Calculated properties

According to HSE06 hybrid DFT, InB3N4 (P-4m2) has a bulk modulus B of 306 GPa. At the SevenNet-0 (machine-learned potential) level, Na2Ga2SSe3 (C2) shows a bulk modulus B of 24 GPa. At the r2SCAN meta-GGA level, ZrAuLi (I4mm) shows a bulk modulus B of 95 GPa. At the HSE12 level, HgIn2TeSe3 (Cm) shows a bulk modulus B of 32 GPa. At the rVV10 level, SnGeSTe (Pmn21) shows a bulk modulus B of 25 GPa. At the SevenNet-0 (machine-learned potential) level, Ag3TeF (R3) shows a bulk modulus B of 18 GPa. According to optPBE-vdW, CoZn (Pm-3m) has a bulk modulus B of 152 GPa. According to PET-OMat-S (machine-learned potential), AgCuHgPbTe4 (I-4) has a bulk modulus B of 38 GPa. According to DFT (PBEsol), ScInS2 (P63/mmc) has a bulk modulus B of 54 GPa. According to HSE06 hybrid DFT, Mg3Sc2Os (P4/mmm) has a bulk modulus B of 59 GPa. According to DFT (PBEsol), Cs2CaH2F2 (I4/mmm) has a bulk modulus B of 25 GPa. At the PET-OMat-S (machine-learned potential) level, AgCuIn2S4 (I-42m) shows a bulk modulus B of 59 GPa. According to MACE-MPA-0 (machine-learned potential), CaIrRhO6 (P312) has a bulk modulus B of 93 GPa. According to DFT (PBEsol), HgCd3SeTe3 (P3m1) has a bulk modulus B of 43 GPa. At the rVV10 level, Hf2ZrSnSe6S2 (C2) shows a bulk modulus B of 35 GPa. At the HSEsol level, Cd2GeTe4 (I-4) shows a bulk modulus B of 31 GPa.